First-principles data

La6Ge2PSe3 (C2/m) by r2SCAN+rVV10 => interband ε2 (3 eV) 7.7, interband ε2 (5 eV) 7.6